DFT results

Compound & Case & Theory & Remark & Result \\
\hline
an antiparallel bilayer of SnSe2 sliding from AbC AcB to AbC BaC stacking & at +2% biaxial strain, sites lettered from the bottom, anions in capitals & r2SCAN+rVV10 & this method missed its lab check & shear domain wall thickness in the FK model 3.22 nm \\
amorphous InGaZnO4 of low density (5.53 g/cm³) & In atom (neighbours O at 2.09, 2.15, 2.16 and 2.16 Å; nearest metal Zn at 2.91 Å; 1.85 Å from the defect) with the most spin in its sphere at an O vacancy (charge +1; the missing O was bonded to 3 In and 1 Zn; nearest metals In at 1.9 Å, Zn at 2.2 Å, In at 2.5 Å, In at 2.8 Å and In at 2.9 Å) & LAK on r2SCAN geometries & a learned potential made the glass; this form is never the stable one in HSE06 & l = 0 component of the spin population in the atom's PAW augmentation sphere 0.080 electrons; α minus β p-electron population in the atom's PAW sphere 0.066 electrons; atomic d spin population ρ_d within the PAW radius 0.011 electrons \\
O-deficient, Er-doped monoclinic HfO2 (P21/c), 6.25% of cation sites holding Er and 1.56% of O sites empty for charge neutrality & epitaxial constraint: polar phase (001), biaxial strain -2%, orientation of lowest energy for this phase, 1 SQS, Hf30Er2O63 & HSE06 on r2SCAN+rVV10 geometries & not checked against measurements; 4f levels left out & calculated E_gap (counting any defect levels) 5.3 eV \\
gaseous RhF2(NH2) & name: amidodifluororhodium & ωB97M-V//ωB97X-D3(BJ) & a ground state's spin is unsure & GS spin multiplicity 3 \\
clean W(110) surface & reaction HfCp(NMe2)3 → Hf(C5H5)(NMe2)2* + NMe2* (HfCp(NMe2)3 = (cyclopentadienyl)tris(dimethylamido)hafnium) at a full inhibitor layer of hexanethiol (bound by HexSH → C6H13S* + ½ H2; 6.1 per nm²), less one molecule per cell,, cell footprint 1.48 nm² & r2SCAN+rVV10 & not checked against measurements; from a constrained structure, not a true saddle; the inhibitors move aside, over an unknown barrier; the reference layer relaxed to a lower form & transition-state level, with the zero of energy at the separated reactants 8.05 eV; activation barrier relative to the adsorbed state 8.82 eV; change in transition-state energy on inhibition, inhibited minus uninhibited, most favourable site on each surface 11.02 eV \\
O-site co-substituted α-PbO2-type TiO2 (1 N + 1 F, 16-f.u. cell) & fully optimized lattice, most stable atomic arrangement found & r2SCAN+rVV10 & this method missed its lab check; these methods wrongly put other TiO2 phases below rutile; the α-PbO2-type cell's phonons weren't tested & relative phase energy E − E(rutile) -18.8 meV per formula unit \\
TS2 structure on the In–O cleavage pathway of In(OH)F(H2O)-OIn(OH)2(H2O) (a molecular model of In2O3) reacting with HF in water & 3 further explicit waters, etchant at 1 mol/L, a path on which the metal first binds the new group; at this point: In-O breaks & ωB97M-V/SMD//B3LYP-D4 & - & In–O(leaving group) Wiberg bond index 0.07; IAO net charge q(In) of the central atom 1.66 e; IAO partial charge of the leaving oxygen atom -0.91 e \\
amorphous-phase ZrO2 & reaction Zr-O + H2 → Zr-H + H-O of one molecule with one Zr-O bond, bond selected as typical, Zr–O distance 2.02 Å, first shell of 7 O for the attacked Zr and 3 Zr for the leaving O, Zr–O–Zr angles involving the bond 107°, 145° & rev-vdW-DF2 on r2SCAN+rVV10 geometries & not checked against measurements; a learned potential made the glass; the search is unsure in glasses with a metal & energy of the molecular precursor state relative to the gas-phase molecule plus the empty glass 0.87 eV \\
zircon (ZrSiO4) & substitutional fluorine impurity at the oxygen site adjacent to hydrogen at an interstitial site, lowest-energy configuration for each charge state & HSE06 & the pair may not be bound; not checked against measurements & transition level (2+/0) above E_v 3.97 eV; pressure derivative of the (+2/0) level position above the valence-band maximum -6 meV/GPa; pressure coefficient of E_C − ε(+2/0) 34 meV/GPa \\
La-substituted wurtzite Al0.67Sc0.33N (16.7% cation-site substitution) & (0001) film, in-plane biaxial strain +3%, a single quasi-random Al24Sc16La8N48 configuration & LDA & the same calculation in r2SCAN+rVV10 missed its lab check & thickness-extensional coupling factor squared, k_t² 25.5 % \\
InSb-I & substitutional tungsten impurity at the indium site & r2SCAN+rVV10 & the spin is unsure & number of unpaired electrons per defect of charge +1 2; W site-projected magnetic moment inside the PAW augmentation sphere, defect charge +1 1.68 Bohr magnetons \\
hydroxylated (-111) surface of monoclinic HfO2 with 2.3 terminal and 2.3 bridging OH groups per nm² & C atom (bonded to 2 H, C and P) of intact adsorbed BuPO3H2, adsorbed at an areal density of 0.76/nm² & r2SCAN ΔSCF on r2SCAN+rVV10 geometries & its lab check passed, but had no case like this; at best metastable, as a reacted form is lower & E_B(C 1s) (adsorbate-free surface E_vac = 0, calibrated to one experimental line) 290.20 eV \\
amorphous ZrO2 film on amorphous Al2O3 & O atom (bonded to 4 Al at 1.80 to 2.04 Å; 4.4 Å from the defect's centre; 4.1 Å into the amorphous Al2O3 from the interface) at an O vacancy (charge +2; 3.1 Å into the amorphous Al2O3 from the interface) in a stack & PBEsol ΔSCF on HSE06 geometries & atoms' shifts narrowly missed their lab check; one small model of the interface; includes a wider rearrangement of the stack; atoms move off their sites; the defect has rebonded away from its first site; includes this model's interface dipole; not converged with the cell's size & O 1s XPS peak shift toward higher binding energy from the average position inside the amorphous ZrO2 before the defect is introduced 2.10 eV; initial-state term of the O 1s XPS chemical shift, measured from the mean peak position within the amorphous ZrO2 layer of the model without the defect 1.00 eV \\
gas-phase dissociative ionization e⁻ + Ni(dmamp)2 → Ni(dmamp) + dmamp⁺ (rearranged) + 2 e⁻ & dmamp: 1-dimethylamino-2-methyl-2-propoxo & B2GP-PLYP-D3(BJ)//ωB97X-D3(BJ) & not checked against measurements; spin-contaminated; an electronic state is unsure & thermochemical threshold at 0 K 9.94 eV \\
transition state of the gas-phase reaction MoO2Br2 + Si(OH)(OSiH3)3 → MoO2(OSi(OSiH3)3)Br + HBr & singlet path; second reactant: a molecular model of a lone silanol; surface modeled: silica & ωB97X-D3(BJ) & - & r(Mo–Br) for the bond being broken 2.87 angstrom; Mo-Br Mayer bond order (breaking bond) 0.48; r(H–O) for the bond being broken 1.40 angstrom; H-O Mayer bond order (breaking bond) 0.20; r_Mo–O (forming bond) 1.98 angstrom; Mayer's bond order for the nascent molybdenum-oxygen bond 0.61 \\
gas-phase reaction Ir(C5Me5)(chd) + NH3 → Ir(NH2)(chd) + C5Me5H & chd: 1,3-cyclohexadiene & ωB97M-V//PBE0-D3(BJ) & not checked against measurements; the saddle lies below the separated products; the barrier from the reactants' complex may be much higher & enthalpy of activation at 298 K (one step, relative to separated reactants) 191.8 kJ/mol; single-step activation free energy from separated reactants at 298 K and 1 bar 240 kJ/mol; single-step activation free energy from separated reactants at 500 K and 1 bar 273 kJ/mol; single-step activation free energy from separated reactants at 700 K and 1 bar 306 kJ/mol \\
boron-doped amorphous silica (4 B per 15 Si, Si30B8O72 supercell) & reaction B-O + HF → B-F + H-O of one molecule with one B-O bond, one site chosen for a low-lying TS, bond length 1.37 Å, attacked B neighbors: 3 O, leaving O neighbors: 1 B + 1 Si, B–O–Si angle: 125° & PBE0-D3(BJ) on r2SCAN+rVV10 geometries & not checked against measurements; the glass is a bond-switching model & energy of the molecular precursor state relative to the gas-phase molecule plus the empty glass -0.39 eV \\
pristine TiN (100) facet & C atom (bonded to 2 H and 2 C; one of 2 alike) of intact adsorbed (benzene)(1,3-cyclohexadiene)ruthenium, adsorbed at an areal density of 0.86/nm² & r2SCAN on r2SCAN+rVV10 geometries & partly dissociated, with a bond stretched by over 18%; the hole is probably overscreened in this small cell; a charge-transfer final state, so the main line may lie higher & Bader charge of C with the core hole (hole charge included) -1.04 e; Bader electron gain ΔN of the adsorbate in response to core ionization (overestimates the transferred charge) 0.76 \\
polar orthorhombic (Pca21) Hf0.5Zr0.5O2 with Y on 12.5% of the cation sites and W on 6.25% of the cation sites & stress-free, one quasi-random Hf13Zr13Y4W2O64 cell, single domain, axis 1 the long one and 3 along the polarization as counted from fluorite & HSE06 & not checked against measurements & piezoelectric tensor element e33 -1.61 C m⁻²; piezoelectric tensor element e31 -2.49 C m⁻²; piezoelectric tensor element e32 -1.62 C m⁻²; piezoelectric tensor element e15 -0.42 C m⁻²; piezoelectric tensor element e24 0.41 C m⁻² \\
TiN(001)–amorphous Al2O3–TiN(001) junction with O added at an areal density of 5.2 nm⁻² & O atom (bonded to 2 Al at 1.82 to 2.02 Å and 1 Ti at 1.86 Å; bonded to the added Al; 2.0 Å into the amorphous Al2O3 from the electrode's outer plane) at Al on Ti's site (2.0 Å into the amorphous Al2O3 from the electrode's outer plane) in a stack & LAK ΔSCF on r2SCAN geometries & atoms' shifts narrowly missed their lab check; one small model of the interface; the stack has a lower, rebuilt form; includes a wider rearrangement of the stack; atoms move off their sites; the shift's zero is unsure by a few tenths of an eV & E_B(O 1s) − ⟨E_B⟩(O 1s in defect-free amorphous Al2O3, 3–5.5 Å from the metal) -0.42 eV \\
gas-phase bond cleavage in SnHBr3⁻ yielding SnHBr2 + Br⁻ & - & ωB97M-V//ωB97X-D3(BJ) & not checked against measurements & fragmentation energy at 0 K 1.89 eV \\
Si(100) (2×1) dimer surface, one NH2 and one H per dimer, NH2 on the same-side atom of successive dimers & reaction N-H* + InMe3 → N-InMe2* + CH4 (first ligand exchange), cell cross-section 1.18 nm² parallel to the surface & HSE06-D3(BJ)//r2SCAN+rVV10 & r2SCAN+rVV10 missed its lab check on barriers & E_a from the adsorbed state 1.09 eV; ΔE‡ measured from the infinitely separated reactants 0.07 eV; E_a,rev (from adsorbed products) 1.73 eV \\
[Cu(C2H7O7P2)(H2O)4]⁺ = [Cu(C2H6O7P2)(H2O)3] + H2O + H⁺ (aqueous) & ligand, in any protonation state: 1-hydroxyethane-1,1-diphosphonate & r2SCAN-D4/SMD//B3LYP-D4 with no outer waters and a literature proton hydration energy & the same calculation in ωB97M-V/SMD missed its lab check; the method's mean absolute error on like measurements is 4.0 log units & pK_a at 25 °C -4.2 \\
amorphous Al2O3 with 7.2 OH per nm² & Mo(CO)6 adsorbed on a full inhibitor layer of aniline (bound by aniline + OH* → C6H6N* + H2O; 4.5 per nm²), less one molecule per cell,, 1.11 nm² cell & transition-state theory on optB88-vdW//r2SCAN+rVV10 & not checked against measurements; one patch of a glass that a learned potential made; the slab has a lower form; with estimated vibrations & E_a(molecular desorption, 250 °C) in the Arrhenius rate law 0.51 eV; log10 of the molecular desorption rate constant in s⁻¹ at 150 °C 10.4; log10 of the molecular desorption rate constant in s⁻¹ at 250 °C 11.5; log10 of the molecular desorption rate constant in s⁻¹ at 350 °C 12.3 \\